First-principles data

Calculations on the (10-1) surface of HfZr2Ni2 (C2/m) (no spin) with r²SCAN yield a γ_surf of 1.9 J m⁻².
Calculations on BaHf3V8O24 (P-1) with HSE yield a ΔE_f of -2.9 eV/atom.
Calculations on Ta3V10S24 (Cm) with r²SCAN (remark: the magnetic order is undecided) yield a net magnetic moment μ of 0.1 μB per atom.
With HSE, we obtain for Ba2Ta2O7 (I4/mmm) a calculated energy band gap of 3.7 eV.
With r²SCAN, we obtain for MgMnSc4Te8 (F-43m) a ΔE_f of -1.3 eV/atom.
Calculations on MnAl (Pmma) with r²SCAN yield an average volume per atom of 14 Å3/atom.
With r²SCAN, we obtain for LaW2SbO9 (C2/c) an average volume per atom of 17 Å3/atom.
With r2SCAN+rVV10, we obtain for CaY14HfON15 (P4mm) a density of 6.13 g/cc, an E_hull (compound itself excluded from the hull) of 20 meV atom⁻¹, an atomisation energy per atom of 6.62 eV/atom and an electronic density of states at the Fermi level N(E_F) of 0.07 per eV per atom.
With r²SCAN, we obtain for the CoIrSi2(010) surface (P2_1/m) (spin-restricted) a γ_surf of 2.1 J m⁻².
With r2SCAN+D4, we obtain for HfPo2 (P-3m1) a net magnetic moment μ of 0.0 μB per atom.
With DFT-LDA, we obtain for YPt3Cu6Au3 (Imm2) a modulus of rigidity of 54 GPa and an E-modulus of 147 GPa.
With r2SCAN+D4, we obtain for AgBiCuSbS4 (Pmn21) an incompressibility of 46 GPa.
With optB86b-vdW, we obtain for Ga6SnIO13F3 (Cm) a net magnetic moment μ of 0.0 μB per atom.
With r²SCAN, we obtain for MoSi2P4 (R3m) an incompressibility of 41 GPa.
Calculations on Cu4Be (C2/m) with r²SCAN yield a ΔE_f of 0.0 eV/atom.
With r²SCAN, we obtain for La3YO5Te (P3m1) a net magnetic moment μ of 0.0 μB per atom.